| formula | case | theory | remark | result |
|---|---|---|---|---|
| gas-phase dissociation Hdmap → dmap + H | parent molecule: 1-dimethylamino-2-propanol, dmap: 1-dimethylamino-2-propoxyl radical | PBE0-D3(BJ)//ωB97X-D3(BJ) | not checked against measurements | 0 K bond dissociation energy 4.21 eV |
| the gas-phase dissociative ionization e⁻ + TaCl2Br → TaClBr + Cl⁺ + 2 e⁻ | - | PBE0-D3(BJ)//ωB97X-D3(BJ) | not checked against measurements; a ground state's spin is unsure | thermochemical onset at 0 K 17.69 eV |
| wurtzite ZnO with Mg on 66.7% of the cation sites | (0001) film at -3% biaxial strain, one quasi-random Mg32Zn16O48 cell | DFT-r2SCAN | not checked against measurements | kt2 (electromechanical coupling) 7.9 % |
| splitting of an adsorbed N2 molecule into 2 N adatoms on N-precovered Rh(111), initial N coverage 6.0 nm⁻² | simulation cell of 1.01 nm² in the surface plane | harmonic transition-state theory on rev-vdW-DF2 | this method missed its lab check on clean surfaces' barriers; the layer rearranges into a lower form than its reference; the layer has a lower arrangement that the search missed | log10 kb (s⁻¹ per site, unit coverages) at 300 °C -2.8 |
| amorphous indium gallium zinc oxide with an atomic ratio of In:Ga:Zn = 3:1:1 | In atom (neighbours O at 2.08, 2.09, 2.24 and 2.37 Å; nearest metal Ga at 3.11 Å; 1.89 Å from the defect) with the most spin in its sphere at an O vacancy (charge +1; the missing O was bonded to 3 In and 1 Ga; nearest metals In at 1.9 Å, Ga at 2.0 Å, In at 2.7 Å, In at 2.7 Å and In at 3.6 Å) | LAK on r2SCAN geometries | not checked against measurements; a learned potential made the glass; the isotropic part lacks core polarization; this form is never the stable one in HSE06 | isotropic hyperfine parameter a for In-115 2282 MHz; ¹¹⁵In hyperfine coupling tensor principal component (smallest in magnitude) 2203 MHz; A_mid(¹¹⁵In) (hyperfine principal value of intermediate magnitude) 2209 MHz; A_max(¹¹⁵In) (hyperfine principal value of largest magnitude) 2434 MHz |
| a (110) superlattice of rock-salt SrO and BaO | 1 and 1 cation planes in turn, stress-free, space group P4mm, pseudocubic axes a ≤ b | DFT (LDA) | not checked against measurements; functionals disagree on how polar it is; the cell is polar, so this may be a frozen ferroelectric's response | polarization P from ionic displacements and formal charges 12.6 μC/cm² |
| amorphous In-Ga oxide (In:Ga = 1:5) | In atom (neighbours O at 2.09, 2.15, 2.33 and 2.44 Å; nearest metal Ga at 2.85 Å; 3.11 Å from the defect) with the most spin in its sphere at an O vacancy holding one H (charge 0; as H on metal; the missing O was bonded to 3 Ga; nearest metals Ga at 1.7 Å, Ga at 1.9 Å, Ga at 2.2 Å, In at 3.1 Å and Ga at 3.4 Å) | LAK on r2SCAN geometries | not checked against measurements; a learned potential made the glass; the isotropic part lacks core polarization; this form is never the stable one in HSE06 | isotropic hyperfine parameter a for In-115 6592 MHz; ¹¹⁵In hyperfine coupling tensor principal component (smallest in magnitude) 6509 MHz; A_mid(¹¹⁵In) (hyperfine principal value of intermediate magnitude) 6511 MHz; A_max(¹¹⁵In) (hyperfine principal value of largest magnitude) 6757 MHz |
| Heusler AlNbRu2 | r2SCAN-optimized geometry | r2SCAN + Boltzmann transport with a constant relaxation time | this method missed its lab check on Hall coefficients for a constant mean free path; its Fermi surface is small, so slight doping could change this greatly; it has a gap, or nearly one, in some functional, so may be no metal | ordinary Hall effect (OHE) coefficient at 295 K (weak field, negative for electrons) -45.4 ×10⁻¹⁰ m³/C |
| gaseous Ru(PF3)4 | name: tetrakis(trifluorophosphine)ruthenium | r2SCAN-D4//ωB97X-D3(BJ) | - | electronic energy difference (triplet minus singlet) 0.31 eV |
| silicon dangling bond back-bonded to three silicon atoms near the interface of Si2N2O with Si(001) | 1.0 Å into the Si from interface 2, total charge -1, reaction: Si-H → H in one of that atom's back bonds | HISS + transition-state theory with a kT/h prefactor | one path at one site in one model; a carrier stays in the bands, so the reacting atoms have another charge; the same calculation in HSE06 missed its lab check | order of magnitude, log10(k/s⁻¹), of the forward rate with zero-point vibrational energy correction at 125 °C -9.7; order of magnitude, log10(k/s⁻¹), of the forward rate with zero-point vibrational energy correction at 400 °C -0.2; decadic logarithm of the ZPVE-corrected rate constant of the reverse reaction in s⁻¹ at 125 °C 9.1; decadic logarithm of the ZPVE-corrected rate constant of the reverse reaction in s⁻¹ at 400 °C 10.9 |
| gas-phase dissociative electron attachment e⁻ + Hf(NMe2)3(OiPr) → Hf(NMe2)2(OiPr)⁻ + NMe2 | - | PBE0-D3(BJ)//ωB97X-D3(BJ) | not checked against measurements | thermochemical onset at 0 K 3.80 eV |
| HfO2(-111) (monoclinic, hydroxylated, terminal OH 2.3/nm², bridging OH 2.3/nm²) | band of the C-C stretch of CH bonded to two C (mixed with the bend of CH bonded to two C; the highest in wavenumber of 3 such; 2 modes per cell) at the reacting site after the step OH* + aniline → NHPh* + H2O, lateral cell size 1.3 nm² | DFT-PBEsol | the product may have lower forms | mean internuclear distance r of the bonds taking part in the stretch 1.398 Å |
| La-doped HfO2/SiO2 on Si(001) | O atom (bonded to 2 Si at 1.62 to 1.82 Å and 1 La at 2.48 Å; 0.4 Å into the amorphous SiO2 from the SiO2/HfO2 interface nearest the channel's lower face) in a stack | HSE06 ΔSCF | atoms' shifts narrowly missed their lab check; one small model of the interface | O 1s binding energy shift with respect to the average peak position within the amorphous SiO2 on the upper surface of the channel -0.69 eV |
| amorphous WO3 with 4.1 OH per nm² (a model of tungsten's native oxide) versus methylated amorphous SiO2 (a model of SiOCH), with 2.8 Si-CH3 and 1.4 OH per nm² | initial uptake of bis(ethylcyclopentadienyl)ruthenium with no inhibitor, precursor at 10 Pa | transition-state theory on optB88-vdW//r2SCAN+rVV10 (no better than guessing on published processes) | r2SCAN+rVV10 missed its lab check on sticking probabilities; first steps on ideal surfaces, not a film's selectivity; one patch of a glass that a learned potential made; the slab may have a lower form; this approach missed its lab check on selectivity; uptake on SiOCH may be too high; uptake on oxidised W may be too low | log10 of the uptake rate ratio, surface-oxidized W versus SiOCH, 250 °C 9.1; log10 of the uptake rate ratio, surface-oxidized W versus SiOCH, 350 °C 7.7 |
| the gas-phase protolysis Ir(C2H4)2Cp + HCOOH → Ir(C2H4)2(HCOO) + CpH | - | ωB97M-V//ωB97X-D3(BJ) | this method missed its lab check on transition metals' reaction enthalpies | 298 K reaction enthalpy 101.4 kJ mol⁻¹; ΔGr at 1 bar and 100 °C 98.9 kJ mol⁻¹; ΔGr at 1 bar and 200 °C 98.0 kJ mol⁻¹; ΔGr at 1 bar and 300 °C 97.1 kJ mol⁻¹; ΔGr at 1 bar and 400 °C 96.2 kJ mol⁻¹ |
| reduced-density amorphous InGaZnO4 (ρ = 4.75 g cm⁻³) | In atom (bonded to 5 O; 2.95 Å from the defect) at interstitial H (charge +1; as a hydroxyl; nearest metals Ga at 2.5 Å, In at 2.8 Å, In at 2.9 Å, In at 3.0 Å and In at 3.0 Å) | LAK on r2SCAN geometries | such values missed their lab check, which had only other elements; a learned potential made the glass; includes a lasting rearrangement of the glass | ¹¹⁵In C_Q 78 MHz |